Computed values

Zr4In2AlGa (space group Cmmm), 1 + 1 superlattice / MACE-MPA-0 (machine-learned potential) / formation enthalpy -0.37 eV per atom
ordered InAs₀.₅P₀.₅ (space group Cm) / LAK / formation enthalpy -0.45 eV per atom
MoS₂SeTeTi (space group P3m1), superlattice, 2/2 stacking / DFT-HSE06 (remark: doubtful: it includes the strain energy of another functional's geometry) / formation enthalpy -0.89 eV per atom
ordered Hf₁.₅Zr₁.₅N (space group R3̄), superlattice, 2/2 stacking / DFT-r2SCAN / formation enthalpy -1.07 eV per atom
Br₆GeLiNaPb (space group R3) / PET-OMat-S (machine-learned potential) / formation enthalpy -1.19 eV per atom
C15 Co₂Nb / MACE-MPA-0 (machine-learned potential) / formation enthalpy -0.16 eV per atom; vs measured: formation enthalpy = -13.7 kcal/mol (298 K)
AgAuTi₂ (space group P2/m), superlattice, 4/4 stacking / DFT-HSE06 / formation enthalpy -0.21 eV per atom
AlCo₂ (space group Fd3̄m) / DFT (LDA) (remark: doubtful: it includes the strain energy of another functional's geometry) / formation enthalpy -0.17 eV per atom